First-principles data

DFT-r2SCAN predicts that HfZrTiN3 (P3m1) has a density of states within about 0.4 eV of the Fermi level of 0.339 states/eV per atom. Experimentally, NiTe2 (P-3m1) has a formation enthalpy of -21 kcal/mol (298 K). DFT (LDA) predicts that CdI2-type nickel ditelluride (remark: doubtful: it includes the strain energy of another functional's geometry) has a formation energy of -0.28 eV per atom. RPBE+D3 predicts that Sr4Ca4Sn3Ge (Pm) has a hole mass (harmonic mean over directions) of 0.368 m_e. SevenNet-l3i5 (machine-learned potential) gives the (110) surface of Ru2CoCu (Pmmm) (8.4 Å film) a surface energy of 1.95 J/m². When TaC (Fm-3m) is measured, the work function is 3.7 eV (approximate, in vacuum). DFT-PBEsol predicts that the rock-salt tantalum carbide(1 1 0) surface (Fm-3m) (thickness t = 9.4 Å) has a work function of 4.07 eV. DFT (LDA) predicts that the point defect Sc_{In}× in ScInO3 (P6_3/mmc) (30-atom supercell, referenced to the pure elements) (remark: doubtful: it includes the strain energy of another functional's geometry) has a formation energy of -4.42 eV. DFT-PBEsol gives the Sn2Si3C2Ge3(11-20) surface (R3m) (thickness t = 7.5 Å) a work function of 4.46 eV. optB88-vdW predicts that the (010) surface of orthorhombic PtSi (Pnma) (7.2 Å film) (remark: doubtful: it includes the strain energy of another functional's geometry) has a surface energy of 1.59 J/m².